Simulation summary

## Bi2MnSe2Te2, two-dimensional crystal
vdW-DF2 results
electron affinity: 5.05 eV

## WSSe, sheet
PBE results
remark: doubtful
electron affinity: 4.06 eV

## HgSe2Sn, two-dimensional crystal
HSE06@PBE results
remark: doubtful
electron affinity: 4.00 eV

## ZrTiSn2S8, sheet, -3% biaxial strain in its plane
HSE06 results
electron affinity: 6.02 eV

## germanium selenide, two-dimensional crystal
LDA results
remark: doubtful
electron affinity: 3.86 eV

## Ga6S3Se2Te, two-dimensional crystal, uniaxial strain εxx = -0.8%, x ∥ shortest lattice vector
PBEsol results
remark: doubtful
electron affinity: 4.13 eV

## GaIn2SSe2, two-dimensional crystal, uniaxial strain εxx = -1.5%, x ∥ shortest lattice vector
PBEsol results
electron affinity: 4.39 eV

## I2SSb2Se, two-dimensional crystal, strained +3% along both in-plane axes
HSE06@PBE results
electron affinity: 4.28 eV

## MoTe2, sheet, +2.4% biaxial strain in its plane
r2SCAN results
electron affinity: 4.25 eV

## indium monosulfide, two-dimensional crystal, at the lattice parameters of InSe
PBEsol results
electron affinity: 4.94 eV

## tungsten disulfide, two-dimensional crystal
r2SCAN+SOC results
electron affinity: 4.05 eV

## Ga5InSeTe5, two-dimensional crystal
PBEsol results
remark: doubtful
electron affinity: 3.79 eV